crystal & space group & case & functional & remark & result \\
\hline
BaFe$_{2}$S$_{4}$ & P6$_{3}$ & Co on the Fe site, site fraction 1/8 & DFT (PBEsol) & - & unit-cell edge length a 5.952 Å; cell parameter along the c axis 10.96 Å; ⟨d⟩ from the doped site to its 4 NNs 2.124 Å; relative change in volume per atom -0.942 % \\
V2CoNiSi8 & C2/m & - & DFT (PBE) & - & V–neighbour distance averaged over the 8 closest atoms 2.557 Å \\
CdHgSe$_{2}$ & Pmn2$_{1}$ & - & PET-MAD-S 1.6 (machine-learned potential) & - & cell volume per atom 29.3 Å³ per atom \\
NaMgBO$_{3}$ & C2/c & neutral Mg antisite on the Na site, 36 atoms per supercell, pure elements as reference & revPBE & doubtful: it includes the strain energy of another functional's geometry & ΔE$_{f}$ 2.58 eV \\